Within PET-OMAD-S (machine-learned potential), a (10-11)-oriented surface of t-tellurium (12.6 Å film) (remark: doubtful: the cells may differ in a second way, such as a distortion that only some of them made, so their differences needn't come from the stated change) is found to have a specific surface energy of 0.16 J/m2.
In at the Si position (In_{Si}) in HfSiN2O (space group P2_1) (1 in 6) was studied in r2SCAN+D3(BJ), where its net magnetic moment of the simulation cell (spin only) equals 1 μ_B and its largest single-site spin moment (m_max) equals 0.495 μ_B.
A (100)-oriented surface of rutile tin dioxide (space group P4_2/mnm) (12.1 Å film) was studied in HSE06@PBE, where its calculated Eg^dir equals 3.104 eV. In experiments on bulk SnO2 (rutile, P42/mnm), the band gap is 3.7 eV.
A (001)-oriented surface of Ni2GeSi (space group P2_1/m) (11.5 Å film) was studied in PBE, where its D(EF) equals 0.426 states/eV per atom.
A (010)-oriented surface of TiVSi4 (space group Amm2) (5.2 Å film) was studied in r2SCAN, where its specific surface energy equals 2.04 J/m2.
HgGeSe2 (space group Pmn2_1) was studied in LAK, where its mh* (harmonic average over directions) equals 0.424 mₑ.
A 2D sheet of HfSnSe4 (space group C2/m) (2 layers) was studied in HSE06@PBE, where its IP equals 6.19 eV.
A sheet of ZrAsBr (space group P3m1) (3 layers) was studied in PBE+D3(BJ), where its average nearest-neighbor distance ⟨dNN⟩ equals 2.689 Å, its geometric thickness (center to center of the outermost atoms) equals 15.77 Å and its mean layer spacing equals 6.242 Å.